[transition-state theory on r2SCAN+rVV10] amorphous hydrogenated silicon carbonitride (a-SiCN:H) containing 39 at.% hydrogen (Si36N22C28H54 model), reaction Si-CH3 + CH3OH → Si-OCH3 + CH4 of one molecule with one Si-CH3 bond, attack at the Si of one SiN2C2 unit, 1.86 Å bond picked for low saddle-point energy, leaving C attached to 3 H and 1 Si at 110°, 111° and 112° to this bond (remark: not checked against measurements; the glass is a bond-switching model; no tunnelling or back reaction): log10 of the prefactor in s⁻¹ (including the zero-point term, 900 °C) = 12.4